| Crystal | Case | Functional | Remark | Result |
|---|---|---|---|---|
| reaction Co(tmeda)Cl2* + Si* → Co(tmeda)Cl* + SiCl* on Co/Si-terminated CoSi(100) | tmeda: tetramethylethylenediamine | rev-vdW-DF2 | - | Co-Cl distance in the transition state (breaking bond) 3.67 Å; Cl-Si distance in the transition state (forming bond) 2.16 Å; magnitude of the transition state's imaginary frequency (rigid slab) 20 cm-1; net Bader charge on the adsorbate in the transition state -0.31 e; zero-point correction to the forward barrier 0.00 eV |
| the reaction Al(CH3)2* + CoCl2* → Al(CH3)2Cl* + CoCl* on Al/Co-terminated CoAl(110) | - | rev-vdW-DF2 | the saddle has no imaginary mode on a rigid slab; close to its periodic image, so may depend on the cell's size; a lower path, on which other bonds change too, may exist; the barrier may be too low, as DFT didn't follow the whole path | Co-Cl distance in the transition state (breaking bond) 3.01 Å; Al-Cl distance in the transition state (forming bond) 2.41 Å; net Bader charge on the adsorbate in the transition state -0.84 e; zero-point correction to the forward barrier 0.01 eV |